First-principles data

At the r2SCAN level, Cu1 Mg1 Sr1 Zn2 (Imm2, No. 44) shows a Cu 3d orbital occupancy per atom of 9.9, a band center ε_3d − EF of occupied Cu states of -3.03 eV, a Zn 3d orbital occupancy per atom of 10 and a band center ε_3d − EF of occupied Zn states of -7.34 eV.
According to r2SCAN, Na1 Nb4 O17 P2 Tl3 (Ama2, No. 40) has an n-type DOS effective mass of 1.5 m₀, an electron effective density of states (Nc) at 300 K of 4.6e+19 cm⁻³, an energy separation to the next conduction band of 0.06 eV, a hole effective mass of 9.3 m₀, a density-of-states mass md* for holes of 7.9 m₀ and an effective density of states at the valence band edge at 300 K of 5.6e+20 cm⁻³.